r2SCAN+rVV10 gives SnPbBr₄ [#166] a ΔHf of -1.12 eV/atom.